| Compound | Symmetry | Case | Functional | Remark | Result |
|---|---|---|---|---|---|
| substitutional H on the Si site 3.1 Å below the Ni-terminated δ-Ni$_2$Si(100) surface | - | axes b < a < c, H sits at the side of the vacancy, whose formation is included | rev-vdW-DF2 | this method missed its lab check on pure metals | segregation energy (from the like site 3.5 Å deep, negative if this site is favored) 0.29 eV |
| hexagonal SiC | #186 | Cu interstitial at a 1SSF(4,2) on (0001), 6H polytype, Zhdanov numbers counted towards the Si face, charge +1 | HSE06 on r2SCAN geometries | not checked against measurements | segregation energy (on the lowest site near the fault's middle, negative if bound, from the side of the polar fault on which the guest's energy is lower) -0.002 eV |
| Pt | Fm-3m | Mg on Pt's site at the top of the slip by 1/6[11-2] on (111) | PBEsol on r2SCAN geometries | not checked against measurements | segregation energy (on the site nearest the fault plane, negative if bound) -0.025 eV; segregation energy (on the lowest site near the fault, negative if bound) -0.074 eV |